Simulation summary

| crystal | symmetry | method | remark | result | expt. |
|---|---|---|---|---|---|
| strontium molybdate | P21/c | DFT-r2SCAN | - | highest phonon frequency 939 cm-1; highest longitudinal phonon frequency at gamma 938 cm-1; mean phonon frequency 351 cm-1; Debye temperature of the mean phonon frequency 674 K; widest phonon gap 404 cm-1; zero point energy 65.3 meV/atom | SrMoO4 (scheelite, I41/a): Debye temperature 252 K (from elastic constants) |
| Sn7Te10 | R-3m | r2SCAN+rVV10 | - | highest phonon frequency 169 cm-1; mean phonon frequency 91 cm-1; Debye temperature of the mean phonon frequency 175 K; widest phonon gap 0 cm-1; zero point energy 17.0 meV/atom; isochoric specific heat at 298 K 0.198 J/(g K) | - |
| Cd2P3I | C2/c | DFT-r2SCAN | - | highest phonon frequency 463 cm-1; mean phonon frequency 194 cm-1; Debye temperature of the mean phonon frequency 372 K; widest phonon gap 78 cm-1; zero point energy 36.0 meV/atom; isochoric specific heat at 298 K 0.304 J/(g K) | - |
| sodium cobalt phosphate | P21/c | r2SCAN+U | - | highest phonon frequency 1150 cm-1; highest longitudinal phonon frequency at gamma 1148 cm-1; mean phonon frequency 436 cm-1; Debye temperature of the mean phonon frequency 837 K; widest phonon gap 289 cm-1; zero point energy 81.1 meV/atom | - |
| CrAlPtO6 | P42nm | DFT-r2SCAN | may be too low, without LO-TO splitting | highest phonon frequency 782 cm-1 | - |
| PdP2O6 | Pmna | DFT-r2SCAN | - | highest phonon frequency 1303 cm-1; highest longitudinal phonon frequency at gamma 1293 cm-1; mean phonon frequency 531 cm-1; Debye temperature of the mean phonon frequency 1018 K; widest phonon gap 84 cm-1; zero point energy 98.7 meV/atom | - |
| Mg2LaH7 | P41212 | DFT-r2SCAN | - | highest phonon frequency 1324 cm-1; highest longitudinal phonon frequency at gamma 1324 cm-1; mean phonon frequency 727 cm-1; Debye temperature of the mean phonon frequency 1394 K; widest phonon gap 65 cm-1; zero point energy 135.1 meV/atom | - |
| HgAg2GeSeS3 | Cm | DFT-r2SCAN | - | highest phonon frequency 384 cm-1; highest longitudinal phonon frequency at gamma 384 cm-1; mean phonon frequency 159 cm-1; Debye temperature of the mean phonon frequency 305 K; widest phonon gap 68 cm-1; zero point energy 29.5 meV/atom | - |